At the r2SCAN meta-GGA level, the Y–GaAs(110) interface shows an interface energy of -3.47 J/m².

According to r²SCAN+rVV10, Pnma LaYO3(100) on F-43m CdS(110) has a work of separation of 1.16 J/m², a shortest distance across of 2.17 Å and an interface dipole of -0.738 eV.

At the r2SCAN meta-GGA level, the Gd3Si5–InAs(001) interface shows an interface energy of -0.00717 J/m².

According to r2SCAN meta-GGA, Cu2GaInTe4 (space group I-4) has an energy of formation of -0.35 eV per atom.